Computed values

MACE-MPA-0 (machine-learned potential) run on CsCl-type InPd, +2.25% uniaxial strain along [111] finished: lowest optical phonon at the zone centre (negative if imaginary) = 114.8 cm⁻¹